Simulation summary

bare Cu(111) plus 9.1 Cl/nm², one impact of a neutral 35 eV Ar atom, normal incidence, aimed 0.1 Å from the middle of the widest gap between the top atoms, path passing 0.09 Å from Cu 0.5 Å below the top and 1.39 Å from Cu 2.5 Å below the top, slab at 0 K | r2SCAN meta-GGA (remark: not checked against measurements; the adsorbed layer starts crowded, so much of this may come from its strain's release; collision chains can meet their periodic images in this cell; one trajectory, not a mean) | lasting energy change (of the relaxed slab and whatever left it, at rest, over the untouched slab and the free projectile): 1.79 eV
H/Si(111) at 1 ML on top Si sites with 5.2 H atoms per nm² swapped for F, one impact of a neutral 25 eV Ar atom, normal-incidence trajectory, lateral offset 1.28 Å from F (1.6 Å above top) and 1.25 Å from Si (0.1 Å below top), T = 0 K | r2SCAN meta-GGA (remark: not checked against measurements; an atom ended towards the impact's periodic image; one trajectory, not a mean) | lasting energy change (of the relaxed slab holding the Ar and whatever left it, at rest, over the untouched slab and the free projectile): 8.90 eV
restructured form of amorphous SiO₂ with F, one impact of a neutral 35 eV Ar atom, θ = 0°, impact point 0.1 Å from the uppermost Si atom, impact parameter 0.89 Å to an F at +0.8 Å and 0.10 Å to an Si at −0.4 Å relative to the top, Ts = 0 K | PBEsol on r²SCAN geometries (remark: not checked against measurements; one trajectory, not a mean; a learned potential made the glass) | lasting energy change (of the relaxed slab and whatever left it, at rest, over the untouched slab and the free projectile): 3.51 eV
Mo(110) with 0.5 ML O in threefold hollows, (2×1), one impact of a neutral 50 eV Ar atom, incident at 30° from the normal, on a line that passes 0.18 Å from Mo at the top and 1.82 Å from O 1.1 Å above the top, slab at 0 K | RPBE on r²SCAN geometries (remark: not checked against measurements; one trajectory, not a mean) | lasting energy change (of the relaxed slab and whatever left it, at rest, over the untouched slab and the free projectile): 0.37 eV
clean (100) surface of Si₀.₅Ge₀.₅ with a p(2×2) arrangement of buckled dimers, one impact of a neutral 15 eV Ar atom, incident along the normal, aimed at a point 0.1 Å from the highest Si atom, on a line that passes 0.10 Å from Si 0.9 Å below the top and 1.97 Å from Ge 3.1 Å below the top, slab at 0 K | r²SCAN+rVV10 on r²SCAN geometries (remark: not checked against measurements; not converged with the k-mesh; one trajectory, not a mean) | lasting energy change (of the relaxed slab and whatever left it, at rest, over the untouched slab and the free projectile): 2.02 eV
chlorinated monoclinic HfO₂(1̄11) with 2.3 terminal and 6.9 bridging Cl per nm², one impact of a neutral 25 eV Ar atom, normally incident, offset 0.1 Å from the centre of the widest interatomic gap at the top, straight-line path 0.14 Å from the O 0.6 Å below the top and 1.89 Å from the Hf 0.1 Å below the top, Ts = 0 K | r²SCAN+rVV10 on r²SCAN geometries (remark: not checked against measurements; one trajectory, not a mean) | lasting energy change (of the relaxed slab and whatever left it, at rest, over the untouched slab and the free projectile): 2.32 eV
monolayer of MoS2, one impact of a neutral 5 eV F atom, incident along the normal, aimed at a point 0.1 Å from the highest Mo atom, on a line that passes 1.77 Å from S at the top and 1.80 Å from S at the top, slab at 0 K | PBEsol on r²SCAN geometries (remark: not checked against measurements; one trajectory, not a mean) | lasting energy change (of the relaxed slab holding the F and whatever left it, at rest, over the untouched slab and the free projectile): -1.88 eV